Computed values

Compound & Space group & Case & Method & Result \\
\hline
trigonal ordered GaTe$_{0.5}$Se$_{0.5}$ & No. 156 & ultrathin sheet, thickness of 2 layers & PBE+D3(BJ) & mean distance to the nearest neighbour 2.518 Å; height between the outermost atoms 12.87 Å; mean spacing of the layers 7.843 Å \\
orthorhombic YScIn$_2$N$_4$ & No. 25 & - & PET-OMat-S (machine-learned potential) & formation energy -0.8 eV/atom \\